First-principles data

outward transport of fluorine atoms at the ScSi (010) facet terminated by scandium (c < a < b, 5.2 F nm⁻² adsorbed layer with 3 atoms per cell, most weakly bound atom from its lowest-energy site at depth 2.15 to 4.3 Å to its lowest-energy site at depth 0 to 2.15 Å, other atoms of the layer left on the surface) was studied in BEEF-vdW on rescaled rev-vdW-DF2 geometries (remark: not checked against measurements; not the effective barrier, as the route passes a lower minimum that would trap the atom), where its ETS − EIS without zero-point energy equals 1.70 eV.
inward diffusion of F at the Si-terminated TaSi2(10-12) surface (the most weakly bound atom of an adsorbed layer of 9.8 F atoms/nm² (10 per cell), with the others left on the surface, from its most stable site up to 2.15 Å deep to that 2.15 to 4.3 Å deep) was studied in RPBE on rescaled rev-vdW-DF2 geometries (remark: not checked against measurements; the layer reconstructs the surface, and other reconstructions may be lower; metastable, as a structure with a displaced host atom lies over 1 eV lower; the saddle leads to a state with a displaced host atom; not the effective barrier, as the route passes a lower minimum that would trap the atom), where its ETS − EIS without zero-point energy equals 0.90 eV.
diffusion of subsurface C toward the W(100) surface (1.2 C/nm², most stable site at 2.15–4.3 Å depth → most stable site at depth ≤ 2.15 Å) was studied in RPBE on rescaled rev-vdW-DF2 geometries (remark: not checked against measurements; not the effective barrier, as the route passes a lower minimum that would trap the atom), where its ETS − EIS without zero-point energy equals 1.71 eV.
outward hopping of atomic oxygen at Si-terminated tetragonal WSi2(112) (surface coverage of 4.8 O atoms per nm², 4 per supercell, most weakly adsorbed atom going from its most favorable site no deeper than 2.15 Å to its most favorable surface site, the rest left on the surface) was studied in RPBE on rescaled rev-vdW-DF2 geometries (remark: not checked against measurements; a lower route may have been missed; the saddle leads to a state with another adatom moved; not the effective barrier, as the route passes a lower minimum that would trap the atom), where its ETS − EIS without zero-point energy equals 0.28 eV.
outward transport of nitrogen atoms at the NbSi2 (10-12) facet terminated by silicon (most weakly bound atom of a 9.8 atoms/nm² N adlayer (10 per cell), the rest remaining adsorbed, from its most stable site at a depth of 2.15–4.3 Å to its most stable subsurface site within 2.15 Å of the surface) was studied in RPBE on rescaled rev-vdW-DF2 geometries (remark: not checked against measurements; the layer reconstructs the surface, and other reconstructions may be lower; a lower minimum on the inner side makes the barrier from there higher; not the effective barrier, as the route passes a lower minimum that would trap the atom), where its ETS − EIS without zero-point energy equals 0.60 eV.
outward transport of oxygen atoms at the CoSi2 (111) facet terminated by silicon (most weakly bound atom of a 10.1 atoms/nm² O adlayer (5 per cell), the rest remaining adsorbed, from its most stable site at a depth of 2.58–5.16 Å to its most stable subsurface site within 2.58 Å of the surface) was studied in RPBE on rescaled rev-vdW-DF2 geometries (remark: not checked against measurements; the thin clean slab is slightly more stable with its upper planes slid; the layer reconstructs the surface, and other reconstructions may be lower; metastable, as a structure with a displaced host atom lies lower; the saddle leads to a state with a displaced host atom; not the effective barrier, as the route passes a lower minimum that would trap the atom), where its ETS − EIS without zero-point energy equals 0.43 eV.